DFT results

Si(100)-(2×1), with one H on each dimer atom, etch step (*Ge)2(*SiH)SiF + HF(g) → (*Ge)2SiF2 + *SiH2 (HF breaking the Si-Si dimer bond; Ge in place of two of the site's Si neighbours), 1.18 nm² cell
functional: r2SCAN+rVV10
remark: not checked against measurements
adsorption energy before reaction (negative if bound): -0.37 eV
reaction energy from the separated reactants to the product: -1.59 eV